[MACE-MPA-0+D3(BJ) (machine-learned potential)] tetragonal Pb2GaNbO6 (I4/m): lowest zone-centre optic mode frequency (negative when imaginary) = -46.90 cm-1
[PET-MAD-S 1.6 (machine-learned potential)] Ti4Ga3 (P6/mmm): lowest zone-centre optic mode frequency (negative when imaginary) = 130.6 cm-1
[HSE06] TaAu (Cmme): lowest zone-centre optic mode frequency (negative when imaginary) = 39.06 cm-1
[PBEsol] hexagonal MgZrAu2 (P63/mmc): lowest zone-centre optic mode frequency (negative when imaginary) = 50.51 cm-1, phonon-limited basal-plane resistivity at 300 K = 63.22 uOhm cm, c-axis electron-phonon resistivity at 300 K = 61.76 uOhm cm, total EPC strength λ = 0.351, electron mean free path at 300 K = 5.298 nm
[PET-OMat-S (machine-learned potential)] tetragonal AgCuMgSiSe4 (I-4): lowest zone-centre optic mode frequency (negative when imaginary) = 46.24 cm-1
[r²SCAN] SrNiAuZn (R3m): lowest zone-centre optic mode frequency (negative when imaginary) = 72.60 cm-1
[MACE-MPA-0 (machine-learned potential)] cubic ScLaZnIn (F-43m): lowest zone-centre optic mode frequency (negative when imaginary) = 86.02 cm-1
[PBEsol] monoclinic Sr2CrNbO6 (C2/m), at 6 GPa (remark: not the ground state): lowest zone-centre optic mode frequency (negative when imaginary) = 47.25 cm-1